DFT results

* ordered Sr0.75Ca0.25Si2 (C222, no. 21): DFT-PBE (remark: doubtful: it includes the strain energy of another functional's geometry) mixing energy relative to SrSi2 and CaSi2 in the I41/amd structure 4.228 meV atom⁻¹